Computed values

Calculations on monoclinic Al2Si2O7 (C2/c) with r2SCAN meta-GGA yield an Eb (hydrogenic donor) of 198.1 meV, a donor Bohr radius of 5.9 Å and an effective static dielectric constant seen by a point charge of 6.3.

With r2SCAN meta-GGA, we obtain for the (001) surface of Ba2MgGe2O7 (P-421m) a r2SCAN-calculated energy of nondissociative adsorption of H2 of -0.12 eV.

Calculations on orthorhombic NbIr5 (Cmmm) with r2SCAN meta-GGA yield a bulk modulus B of 344 GPa.

With HSE06 hybrid DFT, we obtain for orthorhombic Te2SeO7 (Pmn21) a computed VBM–CBM gap of 4.49 eV.

With HSEsol, we obtain for chalcopyrite ZnSiSb2 a computed direct band gap of 1.38 eV, a ρ of 5.22 g/cc and a decomposition energy (negative if stable) of 40 meV atom⁻¹.

Calculations on Zr10AlSb6O (P-31m) with r2SCAN meta-GGA yield a V/N of 20.7 A^3/atom.

Calculations on triclinic CdSnGeAsP (P1) with HSE06 hybrid DFT yield a computed VBM–CBM gap of 0.06 eV.

With RPBE, we obtain for the (110) facet of tetragonal Ti4CoBi2 (I4/mcm) an E_ads(H) from RPBE of -1.06 eV.

Calculations on the (101) facet of orthorhombic MgPtSi (Pnma) with r2SCAN meta-GGA yield a work function Φ of 3.84 eV.

Calculations on the (301) facet of orthorhombic Sc2Te (Pnma) with r2SCAN meta-GGA yield a work function Φ of 3.60 eV.

With r2SCAN+rVV10, we obtain for orthorhombic Cu2AuInBi2 (Cmcm) a formation enthalpy of 0.04 eV per atom.

With r2SCAN+rVV10, we obtain for monoclinic AgTeO3 (P21/m) a bulk modulus B of 90 GPa.